Calculated properties

[PBE+D3(BJ)] monoclinic BiSb3Se2Te2S2 (space group #8): energy of mixing from BiSb3Se2Te4 and BiSb3Se2S4 in the Cm structure = 34.56 meV/atom